First-principles data

* Ag3MgCl8 [No. 12]: HSE06 calculated VBM–CBM gap 0.7 eV
* LaPdSi3 [No. 107]: r2SCAN real part of the relative permittivity at 633 nm 3.4, imaginary part of the relative permittivity at 633 nm 24
* MnF3·3H2O [P21/c]: r2SCAN+U+rVV10 electron effective mass for density of states calculations 22 m₀, conduction band effective density of states Nc at 300 K 2.6e+21 cm^-3, energy of the next same-spin conduction band above the lowest conduction band 0.00 eV, spin splitting between the conduction band edges 1.90 eV, hole effective mass mh* 37 m₀, hole density-of-states effective mass 12 m₀
* Ba2Sr7 [No. 164]: r2SCAN bulk modulus B 12 GPa